Simulation summary

4H-silicon carbide, nearest-neighbor N_i–Ti_Si pair, 4H polytype, charge +2, spin 1/2, on the quasi-cubic site of Si, about Cs symmetry, nucleus: Si with 4 C at 1.84 to 1.90 Å, 2.69 Å from the atom with the most spin, mean of 2 alike
functional: PBEsol on HSE06 geometries
remark: the isotropic part lacks core polarization
isotropic ²⁹Si hyperfine coupling a: -61.7 MHz
axial ²⁹Si hyperfine coupling b (A∥ = a + 2b): -13.1 MHz

c-silicon, nearest-neighbor Ni_i–Se_Si pair, charge +1, spin 1/2, about Cs symmetry, nucleus: Si with 4 Si at 2.35 to 2.36 Å, 7.89 Å from the atom with the most spin, mean of 2 alike
functional: HSE06
remark: probably depends on the cell's size; the isotropic part lacks core polarization
isotropic ²⁹Si hyperfine coupling a: -11.2 MHz
axial ²⁹Si hyperfine coupling b (A∥ = a + 2b): -0.84 MHz

beta-silicon nitride, nearest-neighbor Si_N–Hf_Si pair, charge 0, spin 1/2, on the N site with 3 Si at a mean 1.74 Å, about C1 symmetry, nucleus: Si with 4 N at 1.71 to 1.76 Å, 3.49 Å from the atom with the most spin
functional: HSE06
remark: the isotropic part lacks core polarization
isotropic ²⁹Si hyperfine coupling a: -10.3 MHz
axial ²⁹Si hyperfine coupling b (A∥ = a + 2b): -0.30 MHz